{"formula": "amorphous Nb49Ge23La16Ti12 oxide", "xc": "r2SCAN+rVV10", "remark": "a learned potential made the glass", "density [g/cm3]": 4.643, "Young modulus [GPa]": 70.7, "mean number of nearest neighbours around a cation": 5.57, "mean bond length ⟨d⟩ [Å]": 2.040, "E_form [eV/atom]": -2.81}
{"formula": "glassy Al0.57Y0.33Ti0.1O1.55", "xc": "r2SCAN+rVV10", "remark": "a learned potential made the glass", "density [g/cm3]": 3.968, "Young modulus [GPa]": 123, "mean number of nearest neighbours around a cation": 5.25, "mean bond length ⟨d⟩ [Å]": 2.026, "E_form [eV/atom]": -3.45}
{"formula": "amorphous In71W16Zn13 oxide", "xc": "r2SCAN+rVV10", "remark": "a learned potential made the glass", "density [g/cm3]": 6.847, "Young modulus [GPa]": 95.1, "mean number of nearest neighbours around a cation": 5.51, "mean bond length ⟨d⟩ [Å]": 2.100, "E_form [eV/atom]": -1.87}
{"formula": "glassy SiYAlOxNy (Si:Y:Al = 63:25:12, O:N = 77:23)", "xc": "r2SCAN+rVV10", "remark": "a learned potential made the glass", "density [g/cm3]": 3.459, "Young modulus [GPa]": 124, "mean number of nearest neighbours around a cation": 4.71, "mean bond length ⟨d⟩ [Å]": 1.924, "E_form [eV/atom]": -2.76}